PBE+D3 run on InGa₃Se₃S (P3m1), under 4 GPa pressure finished: hole effective mass (harmonic mean over directions) = 0.222 m0
DFT-r2SCAN run on MgTiO₃ (C2/m) finished: hole effective mass (harmonic mean over directions) = 2.281 m0
DFT-PBEsol run on MgCdSn₂O₆ (R3), uniaxial strain ∥ [0001]: +4.5%, transverse dimensions constant finished: hole effective mass (harmonic mean over directions) = 2.209 m0, energy relative to the unstrained structure = 13.03 meV atom⁻¹, uniaxial tensile stress (negative in compression) = 7.855 GPa
DFT (LDA) run on HfSiC₂ (P3m1), (112̄0) plane strained biaxially by -1.5% (remark: doubtful) finished: hole effective mass (harmonic mean over directions) = 0.894 m0